We ran DFT (r2SCAN) on Pt3Fe26 (space group I4/mmm, No. 139) and found that its mean atomic volume is 12 Å³ per atom.

When Pt3Ni (space group R-3m, No. 166) is calculated with DFT (r2SCAN), the site magnetic moment (max.) is 1.16 μ_B and the lowest energy among non-FM spin configurations, referenced to FM is -28 meV per magnetic atom.

When Bi2La3Se (10-13) (space group P-3m1, No. 164) is calculated with r²SCAN+rVV10, the WF is 3.1 eV.

We ran G0W0 with spin-orbit coupling on LiCsO (space group P21/c, No. 14) and found that its theoretical band gap is 4.5 eV.